With r2SCAN, we obtain for the (100) tetragonal MgRh<sub>2</sub>Ni surface (space group I-4m2, No. 119) (slab thickness = 7.5 Å) a workfunction of 4.40 eV.
With r²SCAN+rVV10, we obtain for Hg substituting for In in Au4InSn2 (space group Pbam) (1 in 4) (remark: doubtful) an electronic density of states near the Fermi level (within about 0.4 eV) of 0.285 states/eV per atom.
With PBEsol, we obtain for the (110) tetragonal FeIr<sub>4</sub>Zn surface (space group P4/mmm, No. 123) (slab thickness = 7.6 Å) (remark: not the ground state) an E<sub>surf</sub> of 2.90 J m⁻².
Calculations on cubic InAu (space group Pm-3m, No. 221) with OFR2 yield a V/N of 20.3 Å3/atom.
With r2SCAN, we obtain for the N<sub>i</sub><sup>×</sup> defect in trigonal YZrIr (space group P31m, No. 157) (27-atom simulation cell, with respect to the elemental phases) an E<sub>form</sub> of -2.51 eV.
With PBE0, we obtain for triclinic CsK<sub>3</sub>H<sub>4</sub>S<sub>2</sub>Se<sub>2</sub> (space group P1, No. 1) a theoretical VBM–CBM gap of 4.60 eV.
With r2SCAN, we obtain for monoclinic zinc tantalate (ZnTa<sub>2</sub>O<sub>6</sub>) (space group C2/m, No. 12) a formation energy of -2.74 eV atom⁻¹.
With r2SCAN, we obtain for WIr2Co (space group Amm2) an electronic density of states near the Fermi level (within about 0.4 eV) of 0.496 states/eV per atom, a spin polarization near E<sub>F</sub> of 10.98 % and a maximum spin magnetic moment on a single atom of 1.501 Bohr magnetons.
With HSE06, we obtain for the (010) surface of ScZr2Au6 (space group C2/m) (7.7 Å film) (remark: doubtful: it includes the strain energy of another functional's geometry) an E<sub>surf</sub> of 1.04 J m⁻².
With vdW-DF2, we obtain for the (100) orthorhombic SrAu<sub>2</sub>SnS<sub>4</sub> surface (space group I222, No. 23) (slab thickness = 16.2 Å) an ionisation energy of 5.96 eV.
With MACE-MPA-0 (machine-learned potential), we obtain for Ba3Mg6Pt3AgAu2 (space group Fmm2) a formation energy of -0.63 eV atom⁻¹.
Calculations on the (10-10) surface of ScHf2N3 (space group P-3m1) (11.0 Å film) with HSE06 yield a theoretical VBM–CBM gap of 0.00 eV.
Calculations on LuTlS2 (space group R-3m) with HSE06 yield a theoretical VBM–CBM gap of 1.80 eV.
With r2SCAN, we obtain for the (10-10) surface of CrRhAs (space group P-62m) (16.6 Å film) (remark: not the ground state) a workfunction of 4.25 eV.
Calculations on the Cd<sub>Tl</sub> defect in orthorhombic TlO<sub>4</sub>Br (space group Pnma, No. 62) (1 out of 4) with HSE06 (remark: doubtful) yield a total spin magnetic moment of the cell of 0.000 Bohr magnetons and a maximum spin magnetic moment on a single atom of 0.000 Bohr magnetons.
With vdW-DF-cx, we obtain for a thin film exposing the (001) face of Sr<sub>2</sub>PdIn<sub>2</sub> (~11 Å thick, indexed on the ordered crystal's axes) a theoretical VBM–CBM gap of 0.00 eV.
Calculations on the (110) tetragonal FePtCu<sub>2</sub> surface (space group P4mm, No. 99) (slab thickness = 9.5 Å) with LDA (remark: doubtful: it includes the strain energy of another functional's geometry) yield an E<sub>surf</sub> of 2.29 J m⁻².
With r2SCAN, we obtain for a neutral Au vacancy in K3AuSn4 (space group Pmmn) (32-atom cell, from the pure elements) an E<sub>form</sub> of 1.38 eV.
With MACE-MPA-0 (machine-learned potential), we obtain for the (110) tetragonal Mg<sub>2</sub>PtSn surface (space group P4/mmm, No. 123) (slab thickness = 4.4 Å) an E<sub>surf</sub> of 0.79 J m⁻².
Calculations on a 2D sheet of CdI2-type silicon disulfide (1-layer) with HSE06+D3 yield an effective mass of electrons of 0.26 m₀.
Calculations on a neutral Tl vacancy in CsLiTlBi (space group R3m) (32-atom cell, from the pure elements) with vdW-DF (remark: doubtful: it includes the strain energy of another functional's geometry) yield an E<sub>form</sub> of 0.70 eV.
With r2SCAN, we obtain for the (101) tetragonal PdAuIn<sub>4</sub> surface (space group P4/mmm, No. 123) (slab thickness = 3.7 Å) an E<sub>surf</sub> of 0.67 J m⁻².
Calculations on the Na<sub>Nb</sub> defect (site 1 of 3) in tetragonal BaNb<sub>7</sub>O<sub>9</sub> (space group P4/mmm, No. 123) (1 out of 14) with r2SCAN yield an a of 4.220 Å, a lattice parameter c of 12.33 Å, an average distance from the dopant site to its 4 nearest neighbors of 2.167 Å and a relative change in volume per atom of -0.071 %.
Calculations on the (010) monoclinic Ag<sub>4</sub>SiSe<sub>4</sub> surface (space group Cm, No. 8) (slab thickness = 4.4 Å) with HSE06 yield a theoretical VBM–CBM gap of 0.00 eV.
Calculations on a thin film exposing the (100) face of BaZn<sub>2</sub>Sb<sub>2</sub> (thickness ≈ 13 Å, indices referred to the ordered cell, Cu substituted for the outermost Zn) with SOGGA yield a workfunction of 3.73 eV.
Calculations on cubic TaCoGe (space group P-43m, No. 215) with r2SCAN yield a V/N of 16.0 Å3/atom.
Calculations on the Se<sub>S</sub> defect (site 3 of 5) in a sheet of Mo<sub>3</sub>S<sub>5</sub>Te (1 out of 15) with LDA (remark: doubtful) yield an ionisation energy of 5.32 eV.
Calculations on In substituting for Zn (next to 4 Te) in Cd2Zn2STe3 (space group Pm) (1 in 8) with HSE06 yield a theoretical max. energy gap near E<sub>F</sub> of 1.439 eV and a theoretical energy gap between occupied and unoccupied states of 0.000 eV.
Calculations on monoclinic In<sub>5</sub>GaP<sub>4</sub>Sb<sub>2</sub> (space group Cm, No. 8) with PBEsol yield a V/N of 27.2 Å3/atom.
With r2SCAN, we obtain for the (001) surface of KCN (space group Pmmn) (15.8 Å film) an E<sub>vac</sub> − E<sub>CBM</sub> of 1.60 eV.
Calculations on the (100) orthorhombic ScTiN surface (space group Pnma, No. 62) (slab thickness = 8.0 Å) with PET-OMAD-S (machine-learned potential) (remark: doubtful: the cells may differ in a second way, such as a distortion that only some of them made, so their differences needn't come from the stated change) yield an E<sub>surf</sub> of 1.73 J m⁻².
With r2SCAN, we obtain for the (11-20) zirconium carbosulfide MAX phase surface (slab thickness = 6.8 Å) an electronic density of states near the Fermi level (within about 0.2 eV) of 0.534 states/eV per atom.